When C9H6FNO3Te (P-1, #2) is calculated with rVV10, the computed minimum direct energy gap is 0.826 eV.
We ran DFT-PBEsol on CuYGeS3 (P21/m, #11) and found that its computed minimum direct energy gap is 1.216 eV.